zinc-blende boron phosphide, niobium at the boron position by HSE06 => nearest-neighbour Nb–P distance, charge state +2 2.24 Å, displacement of Nb from the lattice site in charge state +2 0.87 Å, nearest-neighbour Nb–P distance, charge state +1 2.24 Å, displacement of Nb from the lattice site in charge state +1 0.98 Å, nearest-neighbour Nb–P distance, charge state 0 2.26 Å, displacement of Nb from the lattice site in charge state 0 0.19 Å